DFT results

Formula & Symmetry & Case & measured & Method & Remark & Result \\
\hline
LaAuInGa2 & Imm2 & (100) surface, 8.7 Å film & - & N12 & - & electronic density of states near the Fermi level (within about 0.2 eV) 0.645 states/eV per atom \\
Lu$_2$Ni$_2$In & - & (100) thin film, around 7 Å in thickness & - & GGA-PBEsol & - & electronic density of states near the Fermi level (within about 0.2 eV) 0.745 states/eV per atom \\
VCo3 & Pm-3m & - & - & MS-PBEl & - & electronic density of states near the Fermi level (within about 0.4 eV) 0.683 states/eV per atom \\
AuCu$_3$Sn$_2$Bi$_2$ & P3m1 & - & - & EV93 & - & electronic density of states near the Fermi level (within about 0.2 eV) 0.417 states/eV per atom \\
Sc$_2$PdCu$_2$ & I4/mmm & - & - & PET-OMat-S (machine-learned potential) & - & elastic stiffness coefficient c$_{44}$ 48.34 GPa; ν$_H$ 0.332; aggregate compressional wave velocity V$_P$ 4.889 km s⁻¹; aggregate shear-wave velocity V$_S$ 2.454 km s⁻¹; Debye temperature from elastic constants 322.4 K \\
Mg$_3$Te$_2$Se & Immm & - & - & HSE & - & calculated VBM–CBM gap 1.14 eV \\
In$_2$GeSTe$_2$(110) & I4mm & thickness t = 5.9 Å & - & HSE & doubtful & work function φ 4.04 eV \\
double perovskite Sr$_2$CeIrO$_6$(010) & - & thickness t = 8.8 Å & - & GGA-PBEsol & - & surface energy 1.22 J/m^2 \\
Ba$_3$In$_2$Ge$_2$(100) & Immm & thickness t = 11.2 Å & - & PET-MAD-S 1.6 (machine-learned potential) & - & surface energy 0.73 J/m^2 \\
C40 CrSi$_2$ & - & - & band gap 0.35 eV (C40, single crystal) & DFT-LDA & - & calculated largest spacing between adjacent energy levels near the Fermi level 0.294 eV; calculated highest occupied to lowest unoccupied eigenvalue gap 0.294 eV \\
HfTiIr$_2$Co$_2$Zn$_2$ & P$\bar{4}$m2 & neutral Vac$_{\mathrm{Zn}}$ defect (site 1 of 2), 32-atom supercell, elemental reference states & - & MACE-MPA-0 (machine-learned potential) & - & formation energy E$_f$ 2.52 eV \\
kesterite BeCu$_2$SnSe$_4$ & - & Pb$_{\mathrm{Sn}}$ defect, 1/4 substitution & - & revPBE0 & doubtful & calculated largest spacing between adjacent energy levels near the Fermi level 1.200 eV \\